HSE06 hybrid DFT predicts that Cs1 S6 Ta1 U1 in P312, #149 has a theoretical least direct gap of 1.93 eV, a theoretical band gap with spin-orbit coupling of 1.67 eV and a theoretical least direct gap with spin-orbit coupling of 1.67 eV. r2SCAN meta-GGA predicts that Na1 P2 S6 Sb1 in P21/c, #14 has a theoretical gap slope with log volume of 1.15 eV and a theoretical least direct gap slope with log volume of 0.56 eV. r2SCAN+rVV10 gives C18H14Cl2PdS2 in P-1, #2 an electrons per atom (filled shells, Pd 4d) of 8.9, a band centre from the valence band top (filled shells, Pd 4d) of -1.95 eV, an electrons per atom (filled shells, C 2p) of 3.1, an electrons per atom (filled shells, H 1s) of 0.7, a band centre from the valence band top (filled shells, H 1s) of -5.63 eV and an electrons per atom (filled shells, S 3p) of 3.8. r2SCAN meta-GGA predicts that Ge1 S1 Se2 Y4 in P2/m, #10 has a field gradient Vzz (Ge) of -0.59 ×10²¹ V/m², a field gradient's asymmetry (Ge) of 0.92, a quadrupole coupling size (Ge) of 2.82 MHz, a highest NQR line (Ge) of 0.435 MHz, a field gradient Vzz (S) of -1.18 ×10²¹ V/m² and a field gradient's asymmetry (S) of 0.21. r2SCAN meta-GGA predicts that Pt1 Sn1 Zn1 in Pnma, #62 has a plasma frequency of 6.35 eV, a rms Fermi velocity of 9.17 ×10⁵ m/s, a resistivity times mean free path of 11.8 ×10⁻¹⁶ Ω m², a lowest plasma frequency of 6.01 eV, a highest plasma frequency of 6.93 eV and a resistivity times mean free path along best axis of 10.2 ×10⁻¹⁶ Ω m². r2SCAN meta-GGA gives LaRhPt4 in Cmmm a colour CIELAB (L*) of 83, a colour CIELAB (a*) of 0.00, a colour CIELAB (b*) of 2 and a colour CIELAB (C*) of 2. r2SCAN meta-GGA gives B7 Ru1 Ta3 in Cmcm, #63 a mean Bader charge (Ta) of 1.56 e, a mean Bader charge (Ru) of -0.10 e and a mean Bader charge (B) of -0.65 e. r2SCAN meta-GGA gives Rb2TaNbO6 in Fm-3m an electron density of states mass of 1.9 m_e, an effective density of conduction states at 300 K of 6.7e+19 per cm³, a distance to the next conduction band of 0.00 eV, a hole mass of 2.1 m_e, a hole density of states mass of 7.7 m_e and an effective density of valence states at 300 K of 5.3e+20 per cm³. r2SCAN meta-GGA gives Y3CS2 in Immm a unscreened plasma energy of free electrons of 4.29 eV, a least unscreened plasma energy over polarisations of 4.02 eV, a lowest plasmon of 1.50 eV, a width of clear window above plasmon of 0.08 eV, a sunlight absorbed by an opaque piece of 58 % and a daylight through a 10 nm film of 61 %. r2SCAN meta-GGA predicts that Hf2AuAl3 in R-3m has a states at Fermi level with spin-orbit coupling of 0.44 per eV per atom. r2SCAN meta-GGA predicts that As1 Mn1 Ni5 in P4/mmm, #123 has a reflectance (450 nm) of 59 %, a reflectance (550 nm) of 60 %, a reflectance (633 nm) of 62 % and a reflectance (650 nm) of 62 %. HSE06 hybrid DFT predicts that C14H20O3 in P-1, #2 has a theoretical least direct gap of 5.80 eV and a theoretical band gap with spin-orbit coupling of 5.76 eV.